{"formula": "Pt2S3Se2TaTe", "sg": "Cm", "xc": "HISS", "remark": "doubtful: it includes the strain energy of another functional's geometry", "energy of mixing from TaPt2Se5Te and TaPt2S5Te in the Cm structure [meV/atom]": -32.98}